According to HSE06, β-cristobalite silica in I-42d has a net magnetic moment of 0.00 μB per atom.